According to hybrid DFT (HSE06), Be_In in phi-In2Ag (on 1 of 16 sublattice sites) has a DOS near E_F (about ±0.4 eV) of 0.329 states/eV per atom.